Task: estimate the r2SCAN meta-GGA result for Cl in hcp Ru at the symmetric tilt grain boundary with boundary plane (202̄1) and rotation axis [12̄10] (substituting for Ru 1.6 Å from the boundary plane, one solute atom per 0.72 nm²) (remark: this method missed its lab check).
Answer: segregation energy from a substitutional site in bulk Ru (negative if bound) -0.53 eV